DFT results

| Formula | Symmetry | Theory | Result |
|---|---|---|---|
| monoclinic SnSi3 | Cm | GFN1-xTB (tight binding) | highest Γ-point phonon frequency of the simulation cell 458.6 1/cm |
| monoclinic Ga2In3AlAs2P4 | C2 | DFT-HSE06 | highest Γ-point phonon frequency of the simulation cell 409.9 1/cm; excess enthalpy over a mechanical mixture of I-4m2 In2GaAsP2 and I-4m2 Al2GaAsP2 2.842 meV atom⁻¹ |
| TaNbP4 | P1 | DFT-PBEsol | highest Γ-point phonon frequency of the simulation cell 444.0 1/cm |
| LaY3O6 | Cm | DFT-r2SCAN | highest Γ-point phonon frequency of the simulation cell 590.5 1/cm; excess enthalpy over a mechanical mixture of P-3m1 La2O3 and P-3m1 Y2O3 18.97 meV atom⁻¹ |